With r²SCAN, we obtain for an H atom (neighbours Ga at 1.61 Å (which has 3 O), Zn at 2.02 Å (2 O); nearest O at 2.74 and 2.76 Å) at an O vacancy holding one H (charge -1; as H on metal; the missing O was bonded to 1 Ga and 2 Zn; nearest metals Ga at 1.7 Å, Zn at 1.9 Å, Zn at 2.1 Å, Ga at 3.2 Å and Ga at 3.6 Å) in InGaZnO4 in the amorphous phase (remark: such values missed their lab check, which had only other elements; a learned potential made the glass; it may ionize in a larger cell; metals trap two of the electrons, and in HSE06 such forms are almost never as stable as charge +1) a C_Q(²H) of 0.061 MHz and a quadrupole asymmetry parameter η of 0.16.